{"compound": "gallium aluminum nitride GaAlN₂", "space_group": "#156", "system": "oxygen dopant on a nitrogen site (ON)", "method": "HSE06", "HSE06 donor charge transition level below the conduction band minimum [eV]": 0.08, "defect acceptor ionization energy EA − EV calculated with HSE06 [eV]": 4.14, "ionisation energy of the defect's deepest level with respect to the nearer band edge (HSE06) [eV]": 0.08}